Simulation summary

- glassy Hf21Zr7.2La6.2O65.6: r2SCAN+rVV10 (remark: a learned potential made the glass) density 7.992 g/cm³, Young's modulus 122.952 GPa, mean coordination of the cations 6.549, mean bond length 2.193 Å, formation energy -3.723 eV/atom
- amorphous Al60Hf31Ta9 oxide: r2SCAN+rVV10 (remark: a learned potential made the glass) density 6.06 g/cm³
- glassy silicon-arsenic-selenium-sulfur (8 at.% Si, 39 at.% As, 35 at.% Se and 18 at.% S): a learned potential density 3.621 g/cm³, number density 33.615 atoms/nm³, mean coordination 2.557
- glassy arsenic-selenium-sulfur (33 at.% As, 43 at.% Se and 24 at.% S): r2SCAN+rVV10 (remark: a learned potential made the glass) density 3.90 g/cm³
- amorphous In54Zn46 oxide: r2SCAN+rVV10 (remark: a learned potential made the glass) density 6.410 g/cm³, Young's modulus 98.664 GPa, mean coordination of the cations 4.925, mean bond length 2.091 Å, formation energy -1.669 eV/atom
- glassy arsenic-tellurium-sulfur (14 at.% As, 54 at.% Te and 32 at.% S): r2SCAN+rVV10 (remark: a learned potential made the glass) density 4.75 g/cm³
- glassy Hf29.9Y4.1O66: r2SCAN+rVV10 (remark: a learned potential made the glass) density 9.00 g/cm³
- glassy Zn20.3In14.1Ga9.7O55.9: r2SCAN+rVV10 (remark: a learned potential made the glass) density 5.96 g/cm³